First-principles data

At the RPBE at r2SCAN's lattice level, a complex of a Sn-for-Hf substitution and N at an interstitial site in baddeleyite-type HfO2 (C1 geometry, q = +1) shows a bond length N-O (the shortest at the defect) of 1.467 Å.